Computed values

When SrLu2F8 in C2/m is calculated with r²SCAN, the energy above hull is 10 meV/atom, the cohesive energy is 5.95 eV/atom and the density is 7.01 g/cm³. We ran r²SCAN on CaCu4In in F-43m and found that its interband ε2 (3 eV) is 9.4 and its interband ε2 (5 eV) is 4.3. We ran r²SCAN+rVV10 shifted to the HSE06 gap on CdSnSbP in Cc and found that its refractive index at long wavelengths is 3.64, its electronic permittivity is 13.2, its refractive index at 589 nm is 4.15, its birefringence at long wavelengths is 0.212, its birefringence at 589 nm is 0.981 and its onset of direct absorption at 1 per μm is 0.79 eV. We ran r²SCAN+rVV10 on C11H12N4O7S in P1 and found that its electrons per atom (filled shells, N 2p) is 2.6, its band centre from the valence band top (filled shells, N 2p) is -6.38 eV, its electrons per atom (filled shells, S 3p) is 1.7 and its band centre from the valence band top (filled shells, S 3p) is -6.34 eV.